First-principles data

Pnma Sr2Sn(100) on I-42d CuInS2(103) was studied in r2SCAN+rVV10, where its work of separation equals 1.70 J/m2, its shortest film–substrate distance equals 2.71 Å and its interfacial dipole equals -3.46 eV.
Within r2SCAN+rVV10, a Fm-3m NaF(100)/Fd-3m Ag2MoO4(110) stack is found to have a work of separation of 0.437 J/m2, a shortest film–substrate distance of 2.34 Å and an interfacial dipole of -0.733 eV.